Calculated properties

Formula; Space group; Case; Method; Remark; Result
NbSSe; -; sheet; PBE; doubtful; work function 4.9 eV
LaFe2TiO6; P3m1, No. 156; -; PBE; -; volume 12 Å³ per atom